DFT results

Task: estimate the r2SCAN result for KNbTeO<sub>6</sub> (Pnma, #62).
Answer: net moment 0.00 μB per atom